Cd3ZnS4 [Cmmm], on the lattice of Cd3ZnSe4 | PBE | theoretical smallest direct gap 0.437 eV
InScSi2O7 [C2], applied [010]–[001] shear of +0.75% | PBE | hole mass (harmonic mean over directions) 2.507 m_e